DFT results

r2SCAN+D3(BJ) gives zinc at the aluminum position (site 2 of 2) in rhombohedral Al₂AsB₄N₅ [R3] (1 in every 8 substituted) (remark: doubtful: it includes the strain energy of another functional's geometry) a substitution energy of 3.5 eV.